DFT-r2SCAN gives the Fe<sub>4</sub>Rh<sub>3</sub> (10-14) surface [R-3m, No. 166] a surface energy γ of 2.26 J/m2.